First-principles data

crystal; case; theory; remark; co-adsorption energy of the two reactant molecules (negative if bound) [eV]; reaction energy from separated reactants to separated products [eV]; E(adsorbed products) − E(separated reactants) [eV]; energy required to desorb both gaseous products [eV]
α-cristobalite SiO₂ (101) slab, Si-CH₃ coverage 4.9 nm⁻²; etch step (*O)3Si(CH3) + HF(g) + HF(g) → (*O)3SiF + CH4(g) + HF(g) (HF replacing CH3, with a second HF as the proton's relay), 1.63 nm² cell; HSE06-D3(BJ)//r2SCAN+rVV10 with a CCSD(T) cluster correction; not checked against measurements; -0.76; -1.62; -1.98; 0.36